Calculated properties

Formula & Symmetry & Case & Theory & Result \\
\hline
(010)-oriented WMoGe2Si2 surface & Amm2 & 7.0 Å film & r²SCAN+SOC & vacuum work function 4.4 eV \\
GaAl2BN4 & Fmm2 & neutral B-on-Ga antisite, 32-atom cell & r²SCAN+rVV10 & computed largest energy gap near the Fermi level 2.730 eV; computed HOMO-LUMO energy gap ΔE_HL 2.730 eV \\
monoclinic InSe & - & freestanding sheet, 4 layers & PBE+D3(BJ) & nearest-neighbor distance averaged over all atoms 2.684 Å; geometric thickness (center to center of the outermost atoms) 16.66 Å; average interlayer distance d 4.469 Å \\
Ni2GeSi & P21/m & (001) surface, 17.0 Å film & DFT-LDA & vacuum work function 4.6 eV \\